Computed values

Task: estimate the r2SCAN result for germanium-doped R3m InGaZnO₄ with a dopant concentration of 3.1×10²¹ cm⁻³ (25% of the zinc sites) (Ga/Zn layer-ordered crystal, periodic neutral dopants on C_s sites, pristine r2SCAN cell, no SOC) (remark: not checked against measurements; the host is distorted throughout the cell; one dopant per cell can't show mixed charge states).
Answer: free carriers per dopant in the host bands 0.00

Task: estimate the HSE06 on r²SCAN geometries result for Bi-substituted ZnO (P63mc, Zn-site dopant fraction 6.25%, dopant concentration 2.6×10²¹ cm⁻³) (periodic neutral impurities, r2SCAN lattice of the undoped host, spin-orbit coupling neglected) (remark: not checked against measurements).
Answer: Fermi level position above the CBM (pristine host, same electron density, compensating jellium) 1.854 eV

Task: estimate the r²SCAN molecular dynamics result for the recoil ejection of HF from the surface of α-cristobalite SiO₂(101) with 4.9 nm⁻² of single (non-geminal) silanols and 3.7 nm⁻² of added HF (kick along the outward normal to the group HF as a whole, which has no covalent bonds to the surface and whose F lies 0.45 Å below the highest atom, 1.63 nm² cell at 0 K, one trajectory after a recoil of 1.359 eV, the departing fragment being the kicked atoms with any ligands that hung on them, less any that have broken away) (remark: may be off, as the trajectory didn't conserve energy well).
Answer: drag-back force on the escaping fragment at 130.3 fs 0.17 eV/Å, drag-back force on the escaping fragment at 164.8 fs 0.10 eV/Å, drag-back force on the escaping fragment at 205.3 fs 0.30 eV/Å and drag-back force on the escaping fragment at 328.3 fs -0.16 eV/Å

Q: What does r2SCAN give for an O atom (bonded to 3 In and 1 Ga; 2.60 Å from the defect) at an O vacancy holding one H (charge +1; as H on metal; the missing O was bonded to 4 In; nearest metals In at 2.0 Å, In at 2.3 Å, In at 2.4 Å, In at 2.5 Å and In at 3.3 Å) in indium gallium oxide (amorphous, 2 In per 1 Ga) (remark: not checked against measurements; a learned potential made the glass; includes a lasting rearrangement of the glass; without the cell's charged background, about 0.2 eV higher per unit of positive charge; with the core hole its sign may differ)?
A: The initial-state O 1s core-level shift (CLS) from the mean O binding energy in the defect-free film is 0.14 eV and the ΔE_B(O 1s, initial state) with respect to the same site in the defect-free cell is 0.28 eV.

Task: estimate the TASK result for interstitial O near the interface of SiO₂ on Si₀.₇₅Ge₀.₂₅(001) strained to Si (1.7 Å from interface 1 inside Si₀.₇₅Ge₀.₂₅, charge-dependent bonding: 3 Si at +2, 2 Si at 0) (remark: one site in one model; its rebonding leaves an atom further out short of a bond; the same calculation in HSE06 missed its lab check).
Answer: effective Hubbard correlation energy U of the defect at charge +1 -1.54 eV

Q: What does RPBE on r²SCAN geometries give for Sc on Ni's site in NiAl (space group Pm-3m) (remark: not checked against measurements)?
A: The defect formation energy of dissolved Sc, chemical potentials fixed by bulk Sc and bulk Ni is 1.99 eV.

Task: estimate the rev-vdW-DF2 result for CCHCHCHCC adsorbed on Al/Ru-terminated RuAl(110) (remark: this method missed its lab check).
Answer: ΔE_f [CH₄(g)/H₂(g) reference] 6.46 eV

Q: What does PBEsol give for ZrO₂:Al,Si (antipolar Pbca, Al = 6.25% of cations, Si = 3.12% of cations, compensating V_O = 1.56% of O sites) (fully relaxed, single Zr₂₉Al₂SiO₆₃ SQS) (remark: not checked against measurements)?
A: The pseudocubic short-axis length is 5.019 Å, the intermediate axis length of the pseudocubic unit cell is 5.057 Å and the largest pseudocubic lattice parameter is 5.188 Å.

Task: estimate the r²SCAN+rVV10//rev-vdW-DF2 result for Ni(EtCp)2 adsorbed on Al-terminated Ni2Al3(10-11) (remark: the same calculation in rev-vdW-DF2 missed its lab check).
Answer: binding energy to the surface (negative if bound) -1.79 eV and E_f [reference phases: Ni(s), CH₄(g), H₂(g)] 14.83 eV

Task: estimate the DD-r²SCAN result for Cu substituting for Sn (Cu_Sn) in rutile stannic oxide (space group P4₂/mnm) (spin magnetic moments of 4 and 3 μB in charge states +1 and 0, respectively, metastable in charge state 0) (remark: the spin is unsure; such values missed their lab check).
Answer: E_rel (q = +1, from the q = 0 geometry) 1.13 eV, Huang–Rhys factor on the q = +1 potential energy surface, starting from the q = 0 structure 36, effective vibrational quantum ħΩ at charge +1 along the generalized coordinate Q between charge states +1 and 0 26 meV, E_rel (q = 0, from the q = +1 geometry) 1.15 eV, Huang–Rhys factor on the q = 0 potential energy surface, starting from the q = +1 structure 33 and effective vibrational quantum ħΩ at charge 0 along the generalized coordinate Q between charge states +1 and 0 30 meV

Task: estimate the optB88-vdW on rev-vdW-DF2 geometries result for an ordered monolayer of the sulfonic acid C10H5F17O3S (R-SO3H → RSO3* + H*, R = 1H,1H,2H,2H-perfluorodecyl, H* on a surface anion) on bare MgO(100) (3.25 molecules per nm², 2 per cell) (remark: this kind of calculation missed its lab check; such changes were mostly too negative).
Answer: work function shift relative to the uncoated surface, from the vacuum potential step in the absence of band bending 1.65 eV

Task: estimate the HSE06 result for the N-N pair (N_O–N_O) in α-quartz germania (space group P3₁21) (lowest-energy configuration for each charge state) (remark: not checked against measurements).
Answer: hydrostatic strain-induced shift in formation energy for charge state q = 0 at ΔV/V = -1.5% -74 meV, hydrostatic strain-induced shift in formation energy for charge state q = 0 at ΔV/V = +1.5% 78 meV, E_form(ε_biax = -2%) − E_form(ε_biax = 0), (001) plane, q = 0 -206 meV, E_form(ε_biax = +2%) − E_form(ε_biax = 0), (001) plane, q = 0 221 meV, formation energy at -1% strain under [100] uniaxial stress relative to the unstrained crystal, charge state 0, energetically most favourable orientation -110 meV and formation energy at +1% strain under [100] uniaxial stress relative to the unstrained crystal, charge state 0, energetically most favourable orientation -29 meV